First-principles data

Within r2SCAN+rVV10, C16H14MnN8 (space group P21/c) is found to have a C44 of 1.4 GPa, a C55 of 3.7 GPa, a C66 of 4.9 GPa, a C15 of 2.6 GPa, a C25 of 2.1 GPa and a C35 of -2.2 GPa. Within r²SCAN, Ca4Al6O12(SO4) (space group I-4) is found to have a C11 of 108 GPa, a C12 of 57.2 GPa, a C13 of 61.8 GPa, a C33 of 109 GPa, a C44 of 43.8 GPa and a C66 of 43.3 GPa. Within r²SCAN, HfSbS (space group C2/m) is found to have a C46 of 3.0 GPa. Within r²SCAN, U2Ni2Sn (space group P4/mbm) is found to have a C11 of 147 GPa, a C12 of 81.1 GPa, a C13 of 94.5 GPa, a C33 of 153 GPa, a C44 of 46.4 GPa and a C66 of 53.6 GPa. Within r²SCAN, Nb3PtN (space group Cmcm) (remark: elastically unstable) is found to have a C11 of 313 GPa, a C12 of 201 GPa, a C13 of 213 GPa, a C22 of 332 GPa, a C23 of 174 GPa and a C33 of 405 GPa. Within r²SCAN, ScIr2Al (space group Fm-3m) is found to have a C11 of 368 GPa, a C12 of 136 GPa and a C44 of 122 GPa. Rh5PdIn6 (space group Cmmm) was studied in r²SCAN (remark: elastically unstable), where its C11 equals 262 GPa, its C12 equals 92.8 GPa, its C13 equals 139 GPa, its C22 equals 259 GPa, its C23 equals 138 GPa and its C33 equals 219 GPa. Ba6Co25S27 (space group P-1) was studied in r²SCAN, where its C11 equals 84.1 GPa, its C12 equals 31.2 GPa, its C13 equals 33.4 GPa, its C22 equals 83.6 GPa, its C23 equals 33.3 GPa and its C33 equals 83.4 GPa. SrVTeO6 (space group P312) was studied in r²SCAN, where its C11 equals 235 GPa, its C12 equals 123 GPa, its C13 equals 52.1 GPa, its C33 equals 111 GPa, its C44 equals 38.2 GPa and its C15 equals -20.1 GPa. Li2(OH)I (space group Pnma) was studied in r²SCAN, where its C44 equals 7.7 GPa, its C55 equals 6.3 GPa and its C66 equals 5.5 GPa. MoO3 (space group P4/nmm) was studied in r²SCAN, where its C11 equals 296 GPa, its C12 equals 148 GPa, its C13 equals 58.6 GPa, its C33 equals 82.5 GPa, its C44 equals 42.5 GPa and its C66 equals 235 GPa. C6H6I2N2O (space group P-1) was studied in r2SCAN+rVV10, where its C44 equals 16.6 GPa, its C55 equals 10.5 GPa, its C66 equals 7.0 GPa, its C14 equals -1.2 GPa, its C15 equals 1.5 GPa and its C16 equals -0.7 GPa. Within r²SCAN, Ca2SnRuO6 (space group P21/c) is found to have a C11 of 259 GPa, a C12 of 142 GPa, a C13 of 107 GPa, a C22 of 295 GPa, a C23 of 113 GPa and a C33 of 290 GPa. Within r²SCAN, YCuSc4S8 (space group R3m) is found to have a C11 of 114 GPa, a C12 of 54.7 GPa, a C13 of 52.7 GPa, a C33 of 126 GPa, a C44 of 24.0 GPa and a C14 of 5.5 GPa. BaMgAuAl2 (space group Imm2) was studied in r²SCAN, where its C44 equals 34.9 GPa, its C55 equals 35.2 GPa and its C66 equals 24.1 GPa. C7H13EuN2O12 (space group P-1) was studied in r2SCAN+rVV10, where its C44 equals 5.5 GPa, its C55 equals 3.0 GPa, its C66 equals 21.3 GPa, its C14 equals 0.6 GPa, its C15 equals 0.6 GPa and its C16 equals -1.1 GPa. Within r²SCAN, Ti2Ge (space group I4/mmm) is found to have a C11 of 166 GPa, a C12 of 124 GPa, a C13 of 76.8 GPa, a C33 of 294 GPa, a C44 of 79.5 GPa and a C66 of 113 GPa. Zr4Ir3Pt (space group Pm) was studied in r²SCAN, where its C46 equals -0.3 GPa. P4S3 (space group Pnma) was studied in r2SCAN+rVV10, where its C11 equals 21.1 GPa, its C12 equals 5.6 GPa, its C13 equals 7.6 GPa, its C22 equals 18.5 GPa, its C23 equals 5.4 GPa and its C33 equals 19.6 GPa. Within r2SCAN+rVV10, Cu2GaAlTe4 (space group I-4) is found to have a C16 of -0.1 GPa. Within r²SCAN, PdIrO4 (space group P2/m) is found to have a C11 of 241 GPa, a C12 of 116 GPa, a C13 of 190 GPa, a C22 of 388 GPa, a C23 of 150 GPa and a C33 of 294 GPa. spinel CuFeRh4S8 was studied in r²SCAN, where its C11 equals 181 GPa, its C12 equals 81.3 GPa and its C44 equals 48.3 GPa. Ti3Rh2Zn3 (space group P-62m) was studied in r²SCAN, where its C11 equals 212 GPa, its C12 equals 113 GPa, its C13 equals 103 GPa, its C33 equals 206 GPa and its C44 equals 61.1 GPa. Ba4Pt2Ga3 (space group C2/m) was studied in r²SCAN, where its C46 equals -5.7 GPa.